{"compound": "ordered Hf0.375Ti0.625Si", "space_group": "No. 6", "method": "PET-MAD-S 1.6 (machine-learned potential)", "compression modulus [GPa]": 140}
{"compound": "ordered Hf0.5Zr0.5N", "space_group": "No. 99", "method": "DFT (PBE)", "electronic density of states near the Fermi level (within about 0.4 eV) [states/eV per atom]": 0.300}
{"compound": "Hf5ZrN6", "space_group": "No. 187", "system": "-1% biaxial strain in the (0001) plane", "method": "DFT (PBEsol)", "electronic density of states near the Fermi level (within about 0.4 eV) [states/eV per atom]": 0.255, "E_strain [meV/atom]": 5.148, "direction-averaged in-plane stress σip (positive for tension) [GPa]": -6.698}
{"compound": "NiPd", "space_group": "No. 166", "system": "on the lattice of NiCu", "method": "DFT (PBE)", "net magnetic moment μ [μB per atom]": 0.00}
{"compound": "Li6PBi", "space_group": "No. 187", "method": "PET-OMAD-S (machine-learned potential)", "lowest zone-center optical phonon frequency (negative if imaginary) [cm⁻¹]": 77.00}
{"compound": "ordered Na0.5Li0.5TaO3", "space_group": "No. 155", "method": "DFT (PBEsol)", "theoretical minimum direct band gap [eV]": 3.090}
{"compound": "Sr2SnTiO6", "space_group": "No. 225", "system": "-1.2% uniaxial strain along [110]", "method": "DFT (PBEsol)", "theoretical density [g/cm³]": 5.809, "⟨dNN⟩ [angstrom]": 2.116, "shortest Ti–neighbor distance in the first coordination shell [angstrom]": 1.936, "first-shell Ti bond distance (max.) [angstrom]": 1.950, "strain averaged over the two transverse directions [%]": 0.321}
{"compound": "SnSSe", "system": "atomically thin sheet", "method": "DFT (PBEsol)", "remark": "without LO-TO splitting", "highest phonon wavenumber at q = 0 (without LO–TO splitting) [cm⁻¹]": 327}
{"compound": "HfZrO4", "space_group": "Pmmn", "system": "+1.6% biaxial strain in the (001) plane", "method": "GW (G₀W₀@PBE)", "theoretical minimum direct band gap [eV]": 5.546}
{"compound": "Sr2Bi", "space_group": "No. 139", "method": "DFT (PBE)", "theoretical electronic band gap [eV]": 0.00}
{"compound": "ordered Cd0.5Zn0.5Te", "space_group": "No. 8", "system": "+1.5% biaxial strain in the (001) plane", "method": "GLLB-SC", "CBM effective mass [m₀]": 0.09}
{"compound": "BaTaO3", "space_group": "No. 221", "method": "DFT (PBE)", "theoretical density [g/cm³]": 8.654, "⟨dNN⟩ [angstrom]": 2.234, "lattice constant a [angstrom]": 4.127, "mean Ta-site bond distance (CN = 6) [angstrom]": 2.063}